DFT results

| formula | space group | system | functional | remark | result |
|---|---|---|---|---|---|
| ZrIr2SSe5 | Cm | at 1.5 GPa | rVV10 | - | lowest zone-center optical phonon frequency (negative if imaginary) 64.13 cm-1 |
| C2Cl4S2 | P21/c | - | optB88-vdW | - | lowest zone-center optical phonon frequency (negative if imaginary) 28.46 cm-1 |
| AuAl | #62 | - | SevenNet-0 (machine-learned potential) | doubtful: it relaxed to a cell whose proportions differ from the given one's by over 8% | lowest zone-center optical phonon frequency (negative if imaginary) 40.97 cm-1 |
| Cd2HgZnSe4 | #8 | +1.6% biaxial strain in the (001) plane, other dimensions held | hybrid DFT (HSE06) | - | lowest zone-center optical phonon frequency (negative if imaginary) 31.31 cm-1 |
| CoNi2Cu | #123 | on the lattice of CoPt2Cu | HSE12s | doubtful: the run may have ended in a false, metastable or unconverged electronic or spin state | lowest zone-center optical phonon frequency (negative if imaginary) -174.4 cm-1 |
| PbHgBr2I2 | C2/m | - | MACE-MPA-0+D3(BJ) (machine-learned potential) | - | lowest zone-center optical phonon frequency (negative if imaginary) 19.82 cm-1 |
| hexagonal diamond silicon | - | +0.5% uniaxial strain along [0001] | GFN1-xTB (tight binding) | - | lowest zone-center optical phonon frequency (negative if imaginary) 91.23 cm-1 |
| Tl3VSe4 | I-43m | +4.5% biaxial strain in the (111) plane, other dimensions held | DFT (PBEsol) | - | lowest zone-center optical phonon frequency (negative if imaginary) 25.05 cm-1; mean electronic dielectric constant ε∞ 8.886; isotropically averaged refractive index n(λ → ∞) 2.981 |
| Bi12SnO20 | #197 | - | DFT (PBEsol) | - | lowest zone-center optical phonon frequency (negative if imaginary) 47.15 cm-1; mean electronic dielectric constant ε∞ 6.539; isotropically averaged refractive index n(λ → ∞) 2.557; linear birefringence (e-ray index minus o-ray index) 0.000 |
| In7N3Sb4 | R3 | at 4 GPa | DFT (PBEsol) | - | lowest zone-center optical phonon frequency (negative if imaginary) 33.34 cm-1 |
| AuCu4 | I4/m | - | hybrid DFT (HSE06) | - | lowest zone-center optical phonon frequency (negative if imaginary) 111.8 cm-1 |
| CuHg2TlTe4 | #8 | - | DFT (PBEsol) | - | lowest zone-center optical phonon frequency (negative if imaginary) 19.05 cm-1 |
| AsSeCl | #156 | - | HSE06+D3 | - | lowest zone-center optical phonon frequency (negative if imaginary) 89.00 cm-1 |
| ordered Mg0.6Zn0.4Se | #119 | - | PET-MAD-S 1.6 (machine-learned potential) | - | lowest zone-center optical phonon frequency (negative if imaginary) 50.44 cm-1 |
| Y2HfO5 | #15 | - | DFT (PBEsol) | - | lowest zone-center optical phonon frequency (negative if imaginary) 93.78 cm-1; mean electronic dielectric constant ε∞ 4.271; isotropically averaged refractive index n(λ → ∞) 2.067 |
| HfMo2Si2C5 | #160 | - | DFT (r2SCAN) | - | lowest zone-center optical phonon frequency (negative if imaginary) 16.09 cm-1 |
| MgCdHg2S4 | #6 | - | PET-MAD-S 1.6 (machine-learned potential) | - | lowest zone-center optical phonon frequency (negative if imaginary) 23.18 cm-1 |
| MgHg3S4 | P-43m | - | DFT (PBEsol) | - | lowest zone-center optical phonon frequency (negative if imaginary) 22.35 cm-1 |
| VTa2Nb2 | #12 | - | DFT (r2SCAN) | - | lowest zone-center optical phonon frequency (negative if imaginary) 81.43 cm-1 |
| MgAs2 | P21/m | - | DFT (r2SCAN) | - | lowest zone-center optical phonon frequency (negative if imaginary) 23.15 cm-1 |
| CuAg2Pd | I4/mmm | - | DFT (r2SCAN) | - | lowest zone-center optical phonon frequency (negative if imaginary) 116.0 cm-1 |
| BaCu2BP | I4mm | - | hybrid DFT (HSE06) | - | lowest zone-center optical phonon frequency (negative if imaginary) 91.91 cm-1 |
| Sr6ZrO8 | Fm-3m | - | PET-OMat-S+D3(BJ) (machine-learned potential) | - | lowest zone-center optical phonon frequency (negative if imaginary) 68.55 cm-1; orientation-averaged phonon thermal conductivity at 300 K 5.100 W/mK; Tr(κL)/3 at 300 K with zero isotopic mass variance 5.115 W/mK |
| Al7P2As5 | #160 | - | PET-OMAD-S (machine-learned potential) | - | lowest zone-center optical phonon frequency (negative if imaginary) 39.62 cm-1; orientation-averaged phonon thermal conductivity at 300 K 41.55 W/mK; κL (⊥ c, 300 K) 45.64 W/mK; c-axis phonon thermal conductivity κph at T = 300 K 33.37 W/mK; Tr(κL)/3 at 300 K with zero isotopic mass variance 41.55 W/mK |